First-principles data

| crystal | space group | system | functional | result |
|---|---|---|---|---|
| MoCSi | I4mm | (001)-plane biaxial strain: +3%, cell clamped out of plane | r2SCAN meta-GGA | density of states N(E) averaged over approximately EF ± 0.2 eV 0.683 states/eV per atom; mean Fermi speed 4.202 10⁵ m/s |
| MoPt₂ | Immm | +3% shear, axes [001] and [010] | DFT (PBEsol) | density of states N(E) averaged over approximately EF ± 0.2 eV 0.600 states/eV per atom; mean Fermi speed 5.384 10⁵ m/s; elastic strain energy 8.598 meV/atom; shear stress 6.130 GPa |
| RuIr | R3̄m | in the RuNi lattice | DFT (PBEsol) | density of states N(E) averaged over approximately EF ± 0.2 eV 0.729 states/eV per atom; mean Fermi speed 8.382 10⁵ m/s; direction-averaged ωp 11.32 eV; intraband plasma energy for polarisation parallel to the basal plane 11.53 eV; Drude plasma energy ħω_p along the c axis 10.87 eV; ⟨ρλ⟩ (orientational average) 3.631 10⁻¹⁶ Ω m² |
| ScVSiGe | Pmc2₁ | - | rVV10 | density of states N(E) averaged over approximately EF ± 0.2 eV 0.403 states/eV per atom |